Simulation summary

formula  case  method  remark  largest C-H bond length change, adsorbed minus free molecule [Å]
Ru(acac)3 adsorbed on bare Ru(0001)  coverage 0.63 per nm², intact  r2SCAN+rVV10  partly dissociated, with a bond stretched by over 18%  0.108
tricarbonyl(2,3-dimethylbutadiene)ruthenium adsorbed on bare β-Mo2N(001)  coverage 0.69 per nm², intact  r2SCAN+rVV10  partly dissociated, with a bond stretched by over 18%; the surface is metastable, as it has a lower form  0.059
Hf(MeCp)2Me(OMe) adsorbed on bare W(110)  coverage 0.67 per nm², intact  r2SCAN+rVV10  partly dissociated, with a bond stretched by over 18%; at best metastable, as a reacted form is lower in r2SCAN+rVV10  0.086
SiMe2(NMe2)2 adsorbed on bare θ-TaN(0001), ending in Ta  coverage 1.12 per nm², intact  r2SCAN+rVV10  the surface is metastable, as it has a lower form; at best metastable, as a reacted form is lower in r2SCAN+rVV10  0.039